Calculated properties

Y6PTe5 [C2/m, no. 12]; r²SCAN+rVV10; elastic tensor component C44: 50.0 GPa; elastic tensor component C55: 50.5 GPa; elastic tensor component C66: 33.3 GPa; elastic tensor component C15: -18.9 GPa; elastic tensor component C25: 18.8 GPa; elastic tensor component C35: 1.3 GPa